formula  system  theory  remark  spin-up minus spin-down s-electron count in the atomic PAW sphere [electrons]  atomic p spin population (PAW sphere) [electrons]  spin-up minus spin-down d occupation in the atom's PAW sphere [electrons]
amorphous InGaZnO4 quenched at 270 K/ps  In atom (neighbours O at 2.02, 2.12, 2.12, 2.20 and 2.43 Å; nearest metal In at 3.02 Å; 5.57 Å from the defect) at an O vacancy holding one H (charge 0; as H on metal; the missing O was bonded to 1 In, 1 Ga and 1 Zn; nearest metals Zn at 1.4 Å, Ga at 2.0 Å, In at 3.0 Å, In at 3.2 Å and Ga at 3.3 Å)  HSE06 on r²SCAN geometries  a learned potential made the glass; it may ionize in a larger cell; this form is never the stable one in HSE06  0.002  0.001  0.000